First-principles data

| Formula | Symmetry | Case | Theory | Remark | Result |
|---|---|---|---|---|---|
| trigonal CrWN$_{2}$ | #164 | -1% uniaxial strain along [0001] | DFT (PBE) | doubtful | DOS within ~0.2 eV of E$_{F}$ 0.647 states/eV per atom; average Fermi velocity 4.544 10⁵ m/s; strain energy per atom 2.061 meV per atom; uniaxial tensile stress (negative in compression) -6.970 GPa |
| hexagonal Ru$_{2}$PdIrSi$_{2}$ | #187 | - | DFT-LDA | - | DOS within ~0.2 eV of E$_{F}$ 0.941 states/eV per atom |
| rhombohedral In$_{2}$SeS | #160 | - | SCAN | - | calculated bandgap 0.72 eV |
| tetragonal SbO$_{2}$ | #136 | - | PBE+D3 | - | DOS within ~0.2 eV of E$_{F}$ 0.318 states/eV per atom; ΔE relative to C2/c 176.6 meV per atom |